HSE06-D3(BJ)//r2SCAN+rVV10 predicts that the reaction O-H* + HfCp(NMe2)3 → O-Hf(NMe2)3* + CpH (first ligand exchange) on α-cristobalite SiO2(101) surface with a single-silanol density of 4.9 nm⁻² (1.63 nm² cell) (remark: not checked against measurements; other bonds change too) has a reaction energy after desorption of the gaseous product, relative to the separated reactants of -2.11 eV and a reaction energy to the adsorbed product state, referenced to the separated reactants, before desorption of -1.52 eV.
r2SCAN+rVV10 predicts that aniline adsorbed on fluorinated bixbyite Y2O3(111), with 3.1 bridging F per nm² (coverage 0.52 per nm², intact) has a sum of the net atomic Bader charges over the adsorbate of 0.04 e and a ΔE_vac on adsorption of -0.25 eV.
DFT (r2SCAN) gives a Ga atom (bonded to 4 O; 3.53 Å from the defect) at an O vacancy holding one H (charge +1; as H on metal; the missing O was bonded to 3 Ga; nearest metals Ga at 1.8 Å, Ga at 2.0 Å, Ga at 2.3 Å, Zn at 3.2 Å and Ga at 3.3 Å) in amorphous oxide of Ga and Zn in the atomic ratio 2:1 (remark: such values missed their lab check; a learned potential made the glass) a gallium-71 quadrupolar coupling C_Q of 22.9 MHz and an EFG tensor asymmetry of 0.83.
r2SCAN with HSE06 band edges gives a B-on-O substitution (B(O)) in ferroelectric lithium tantalate (R3c) a ZPL position for hole capture by a center of charge +3 of 3.29 eV, a relaxation energy for hole capture in charge state +3 of 2.04 eV, an avg. phonon energy (h⁺ capture at q = +3) of 63 meV, a classical barrier for nonradiative hole capture in charge state +3 of 0.19 eV and a PL band width W(300 K) for hole capture by the +3 state of 0.92 eV.
RPBE//r2SCAN+rVV10 predicts that the reaction H2O(g) → O(surface) + H2(g) on Pt(111) + 11.2 O/nm² (adsorbed on the bare surface) (0.80 nm² cell) (remark: r2SCAN+rVV10 missed its lab check; a rebuilt layer, which a real surface needn't reach; r2SCAN+rVV10's magnetism here may be an artefact) has a mean energy change of the reaction on going from zero to this coverage of 1.88 eV.
scalar-relativistic MP2 predicts that an isolated pair of neutral V and Hf atoms (lowest electronic state found, head-on collision, by centre-of-mass energy) (remark: not checked against measurements; lacks spin-orbit coupling, which matters here) has a distance of closest approach at 100 eV of 1.030 Å.
DFT (PBEsol) gives the band of the O-C stretch of CH3 bonded to O (the lower in wavenumber of 2 such; 2 modes per cell) at the reacting site after the step O-H* + Hf(OMe)4 → O-Hf(OMe)3* + MeOH on hydroxylated monoclinic HfO2(-111), with 2.3 terminal OH and 2.3 bridging OH per nm² (1.3 nm² cell) (remark: such values missed their lab check in r2SCAN+rVV10; the product may have lower forms) an intensity-weighted mean harmonic frequency of 1054 cm^-1.
DFT (r2SCAN) predicts that H_i in the W(110)/a-Al2O3/W(110) stack with 6.2 excess O per nm² (1.2 Å from the electrode's outer plane at interface 1, 8.8×10¹³ per cm²) (remark: one site in one model; only its sign was checked against measurements) has a ΔΦ_B,n (> 0 when the effective work function increases) of 0.01 eV.
B2GP-PLYP-D3(BJ)//ωB97X-D3(BJ) predicts that the gas-phase ion-pair formation e⁻ + LaH(vinyl)2 → La(vinyl)2⁺ + H⁻ + e⁻ (remark: not checked against measurements) has a thermochemical threshold at 0 K of 7.15 eV.
DFT (r2SCAN) predicts that an O atom (bonded to 1 In, 2 Ga and 1 Zn; 2.86 Å from the defect) at interstitial H (charge -1; as H on metal; nearest metals Ga at 1.6 Å, Zn at 1.8 Å, Zn at 2.9 Å, Ga at 3.1 Å and Zn at 3.5 Å) in InGaZnO4 (amorphous) (remark: such values missed their lab check; a learned potential made the glass; usually not the lowest form at this charge; includes a lasting rearrangement of the glass) has an oxygen-17 quadrupolar coupling C_Q of -2.45 MHz and an EFG tensor asymmetry of 0.56.
DD-PBE0 gives substitutional F at the O site in a-InGaZnO with In:Ga:Zn = 10:1:1 (at an O site originally bonded to Ga at 1.84 Å, In at 2.04 Å, In at 2.14 Å) (remark: a learned potential made the glass; not checked against measurements; one site in one model; includes a lasting rearrangement of the glass) an E_c − ε(-1/+1) of -0.48 eV.
BEEF-vdW on rev-vdW-DF2 geometries predicts that an ordered monolayer of the sulfonic acid C10H5F17O3S (R-SO3H → RSO3* + H*, R = 1H,1H,2H,2H-perfluorodecyl, H* on a surface anion) on clean (111) facet of Cu2O (1.61 molecules per nm², 1 per cell) (remark: this kind of calculation missed its lab check; such changes were mostly too negative; a non-stoichiometric surface may be more stable; includes a rearrangement of the surface) has a WF shift vs. uncoated substrate (flat-band vacuum-level step) of 0.29 eV.
PBE0-D3(BJ)/SMD//B3LYP-D4 gives Si–N bond cleavage by H2O, aided by H2PO4⁻(aq), in the Si(OH)3-NH2 cluster model of silicon nitride (3 further explicit waters, etchant at 1 mol/L, associative path) (remark: this method missed its lab check) a relative Gibbs energy of the pre-reactive complex (25 °C, separated reactants as zero) of 0.1 kJ mol⁻¹, a Gibbs free energy of the first transition state (Si-O bond formation and 2 H transfers) relative to the separated reactants at 25 °C of 16.7 kJ mol⁻¹, a G_rel of the intermediate (adduct, 25 °C, separated reactants as reference) of -13.1 kJ mol⁻¹, a free energy of the second transition state (Si–N bond breaking) relative to the isolated reactants at 25 °C of 3.7 kJ mol⁻¹ and a ΔG of the product complex vs. separated reactants (25 °C) of -63.3 kJ mol⁻¹.
HSE06 (relaxed in HSE06) predicts that F on O's site in amorphous In-Ga-Zn oxide (In:Ga:Zn = 3:2:1) (at an O site originally bonded to Ga at 1.97 Å, In at 2.12 Å, In at 2.19 Å, In at 2.22 Å, Fermi level at the conduction band minimum, against ½F2 and ½O2) (remark: a learned potential made the glass; not checked against measurements; one site in one model) has an energy of formation for charge state +1 of -1.03 eV.
HSE06 on r2SCAN geometries predicts that an O atom (bonded to 1 Ga and 2 Zn; 2.89 Å from the defect) at an O vacancy (charge 0; the missing O was bonded to 2 In and 1 Ga; nearest metals Ga at 1.6 Å, In at 1.7 Å, In at 2.2 Å, Zn at 2.7 Å and Ga at 2.7 Å) in amorphous In-Ga-Zn oxide (In:Ga:Zn = 1:3:2) (remark: such values missed their lab check; a learned potential made the glass) has an oxygen-17 quadrupolar coupling C_Q of 5.27 MHz.
hybrid DFT (HSE06) gives interstitial N (N(i)) in m-zirconia (in the lowest form on its migration path) (remark: not checked against measurements) a lowest diagonal component of the elastic dipole tensor in its principal axes, for charge state +3 and a Fermi level at the valence band edge (positive if it swells the crystal) of 5.9 eV, a median eigenvalue of P_ij for q = +3 and E_F = E_v (positive = lattice expansion) of 14.5 eV and a maximum eigenvalue of the elastic dipole tensor P_ij for q = +3 and E_F = E_VBM (positive = expansive) of 16.9 eV.
r2SCAN-D4/SMD//B3LYP-D4 gives Ge–O bond cleavage in Ge(OH)2F-OSiH3 (a cluster model of SiGe oxide) by aqueous HF2⁻ (3 further explicit waters, etchant at 1 mol/L, an alternative to the lowest path found, associative path) (remark: this method missed its lab check) a ΔG‡ at 25 °C (maximum rise in G from the reactants or any prior minimum) of 31.3 kJ mol⁻¹.
r2SCAN+SOC + Boltzmann transport with a constant relaxation time predicts that YCo2Si2 (I4/mmm) (r2SCAN structure) (remark: the same calculation in r2SCAN missed its lab check on Hall coefficients for a constant mean free path; a component's sign depends on the scattering that is assumed) has an ordinary Hall coefficient for B ∥ a and ω_cτ ≪ 1 at 295 K (R_H < 0 for electrons) of 4.98 ×10⁻¹⁰ m³/C, a low-field ordinary R_H (295 K, H ∥ c) of 3.73 ×10⁻¹⁰ m³/C and a low-field ordinary Hall constant at 295 K, averaged over field directions (positive if hole-like) of 4.57 ×10⁻¹⁰ m³/C.
ωB97M-V without VV10//ωB97X-D3(BJ) gives gaseous Hf(SiCl3)Cl3 (name: trichloro(trichlorosilyl)hafnium) (remark: not checked against measurements) a mean static electronic polarizability volume α′ of 22.2 Å^3.
r2SCAN+rVV10 gives bismuth-doped tetragonal Hf0.5Zr0.5O2 (space group P42/nmc) with Bi on 12.5% of its cation sites and compensating vacancies on 3.12% of its O sites (stress-free, one quasi-random Hf14Zr14Bi4O62 cell) (remark: the tetragonal cell is distorted, and is tetragonal only on average) an effective coordination number of O of 3.3 and an average bond length of O of 2.149 Å.
DFT (r2SCAN) gives an O atom (bonded to 3 In; 3.10 Å from the defect) at interstitial H (charge -1; as H on metal; nearest metals In at 1.9 Å, In at 2.1 Å, In at 3.6 Å, In at 3.7 Å and In at 3.8 Å) in amorphous oxide of In and Zn in the atomic ratio 2:1 (remark: not checked against measurements; a learned potential made the glass; usually not the lowest form at this charge; without the cell's charged background, about 0.2 eV higher per unit of positive charge; with the core hole its sign may differ) an O 1s XPS binding energy shift (initial-state approximation) referenced to the mean of all O sites in the defect-free film of -0.27 eV and an initial-state ΔBE(O 1s) vs. the same atom without the defect of -0.07 eV.
LAK ΔSCF on r2SCAN geometries predicts that an O atom (neighbours Zn at 1.97 Å (which has 4 O), Zn at 2.02 Å (4 O), In at 2.08 Å (5 O), Zn at 2.10 Å (5 O); 2.47 Å from the defect) at an O vacancy (charge +2; the missing O was bonded to 2 In and 2 Zn; nearest metals Zn at 2.1 Å, In at 2.4 Å, In at 2.5 Å, Zn at 2.5 Å and In at 3.2 Å) in amorphous mixed oxide of indium, gallium and zinc in the atomic proportions 3:1:2 (remark: not checked against measurements; a learned potential made the glass; without the cell's charged background, about 0.2 eV higher per unit of positive charge) has an O 1s XPS binding energy shift vs. the mean over O atoms in the defect-free film of 0.43 eV.
r2SCAN+rVV10 gives pyridine(ads) on the bare (100) facet of Cu (coverage 0.99 per nm², intact) a sum of the net atomic Bader charges over the adsorbate of -0.36 e and a ΔΦ of -0.81 eV.
transition-state theory on optB88-vdW//r2SCAN+rVV10 gives the reaction Ru(chd)(CO)3 → Ru(chd)(CO)2* + CO (Ru(chd)(CO)3 = tricarbonyl(1,3-cyclohexadiene)ruthenium) at a full inhibitor layer of butanal (bound by butanal → C4H8O*; 0.9 per nm²) on amorphous Si3N4 with 4.3 NH2 and 4.3 NH per nm² (1.16 nm² cell, gas at 10 Pa) (remark: not checked against measurements; its edge-sharing tetrahedra may be unusually reactive; one patch of a glass that a learned potential made; the slab has a lower form; with estimated vibrations) an Arrhenius activation energy of the gaseous product's desorption step, 250 °C of 0.18 eV and a log10 of the desorption rate constant of the gaseous product in s⁻¹ at 250 °C of 12.3.
ωB97M-V//ωB97X-D3(BJ) predicts that the gas-phase ion-pair formation e⁻ + SiEtCl3 → SiCl3⁻ + C2H5⁺ + e⁻ (remark: not checked against measurements) has a thermochemical threshold at 0 K of 8.90 eV.
B2GP-PLYP-D3(BJ)//ωB97X-D3(BJ) gives gaseous IrO2H2 (name: dihydridodioxoiridium) (remark: not checked against measurements) a vertical ionisation energy (VIE) of 8.96 eV, an adiabatic IP of 8.83 eV and a vertical electron affinity of 1.30 eV.
rev-vdW-DF2 gives HCl adsorbed on Si-terminated Mo3Si(110) (remark: this method missed its lab check) an energy of adsorption (negative = exothermic) of -0.29 eV.
PBE0-D3(BJ) predicts that gaseous Sr(guan)2 (guan: N,N'-diisopropyl-2-dimethylamidoguanidinato) has a total dipole moment of 0.35 D, a HOMO energy level of -5.29 eV, a computed HOMO-LUMO separation of 4.89 eV, a zero-point energy (ZPE) of 1514.5 kJ mol⁻¹, a S° at T = 298 K of 844 J/(mol K) and a harmonic vibrational frequency of the most intense IR band of 1532 cm^-1.
LAK predicts that V3Co (Pm-3n) (r2SCAN structure) has a Fermi velocity averaged over the Fermi surface of 3.67 ×10⁵ m/s.
DFT (r2SCAN) gives an O vacancy with added N near the interface of amorphous HfO2 on amorphous In2O3 (1.0 Å into the amorphous HfO2 from interface 1) (remark: one site in one model; one charge is only metastable; includes a wider rearrangement of the stack; the same calculation in HSE06 missed its lab check) a (+2/+1) charge transition level above the a-In2O3 VBM of 1.29 eV.
RPBE ΔSCF on r2SCAN+rVV10 geometries gives a surface Ti atom (bonded to 5 N, and to N of the adsorbate; level with the adsorbate-free surface's top heavy atom; one of 2 alike) beside the adsorbed product of the step HfCp(NMe2)3 → Hf(C5H5)(NMe2)2* + NMe2* on bare (100) face of TiN (coverage 0.86 per nm²) (remark: its lab check passed, but had no case like this; the program warned about the relaxation's electronic state; the product may have lower forms) a XPS chemical shift of Ti 2p3/2 from the substrate component of -0.03 eV.
rev-vdW-DF2 on r2SCAN+rVV10 geometries predicts that one Ru atom on free-standing graphene with a divacancy whose 4 rim atoms are replaced by O (remark: the same calculation in r2SCAN+rVV10 missed its lab check) has a binding energy at the global-minimum site with respect to the free atom, positive if bound of 2.38 eV and an energy at the global minimum site vs. adatom on the pristine sheet of -0.55 eV.